With rev-vdW-DF2, we obtain for the band of the Si-Si stretch of SiH3 bonded to Si (mixed with the motion of the slab's own bonds; one mode per cell) at the reacting site after the step Si2H6(g) → Si2H5* + H* (at the two atoms of one dimer (bare Si and bare Si)) on otherwise H-covered Si(001)-2×1 (2.4 nm² cell) (remark: the product may have lower forms) a mean length of the bonds involved in the stretch of 2.348 Å.
Calculations on the band of the antisymmetric C-H stretch of CH3 bonded to O (4 modes per cell) at the reacting site after the step O-H* + SiPh(OMe)3 → O-SiPh(OMe)2* + MeOH on α-cristobalite SiO2(101) with 4.9 single silanols per nm² (1.6 nm² cell) with r²SCAN+rVV10 (remark: the product may have lower forms) yield a mean length of the bonds involved in the stretch of 1.091 Å and a longitudinal Cartesian force constant between the bonded atoms of 30.4 eV/Å².
Calculations on the band of the Si-H stretch of SiH bonded to two Ge and Si (one mode per cell) at the reacting site after the step GeH4(g) → GeH3* + H* (at the two atoms of one dimer (bare Si and bare Si)) on clean Si0.5Ge0.5(001)-2×1 (2.5 nm² surface cell) with rev-vdW-DF2 (remark: the product may have lower forms) yield a mean length of the bonds involved in the stretch of 1.507 Å.
With rev-vdW-DF2, we obtain for the band of the Si-H stretch of SiH bonded to three C (5 modes per cell) at the reacting site before the step Si-H* + HfCl4 → Si-HfCl3* + HCl on 4H-SiC(0001), with one H on each top Si atom (1.0 nm² cell) a mean length of the bonds involved in the stretch of 1.502 Å.
With PBEsol, we obtain for the band of the Hf-O stretch of OH bonded to Hf (mixed with the torsion of OH bonded to Hf; one mode per cell) at the reacting site before the step OH* + CF3COOH → O2CCF3* + H2O on hydroxylated m-HfO₂(-111) surface (OH coverage: 2.3 nm⁻² terminal, 2.3 nm⁻² bridging) (1.3 nm² surface cell) a mean length of the bonds involved in the stretch of 2.049 Å.
Calculations on the band of the Ge-H stretch of GeH bonded to three Ge (4 modes per cell) on Ge(100)-(2×1) with 0.5 ML SH and 0.5 ML H (one of each on every dimer, SH all on one side of the row) (1.3 nm² surface cell) with rev-vdW-DF2 yield a mean length of the bonds involved in the stretch of 1.554 Å.
Calculations on the band of the Si-O stretch of OH bonded to Si (mixed with the antisymmetric Si-N stretch of NH bonded to two Si; motion of the slab's own bonds; 15 modes per cell) on β-Si₃N₄(0001) with 6.0 OH/nm² and 6.0 NH/nm² (1.5 nm² surface cell) with rev-vdW-DF2 yield a mean length of the bonds involved in the stretch of 1.645 Å.
With r²SCAN+rVV10, we obtain for the band of the O-H stretch of hydrogen-bonded OH bonded to two Al and Hf (one mode per cell) at the reacting site after the step O-H* + Hf(OMe)4 → O-Hf(OMe)3* + MeOH on OH-terminated α-Al₂O₃(0001) with 15.3 bridging OH nm⁻² (1.4 nm² surface cell) (remark: the product may have lower forms) a mean length of the bonds involved in the stretch of 0.973 Å, a longitudinal Cartesian force constant between the bonded atoms of 43.9 eV/Å² and a hydrogen-bonding distance r(H···O) of 2.00 Å.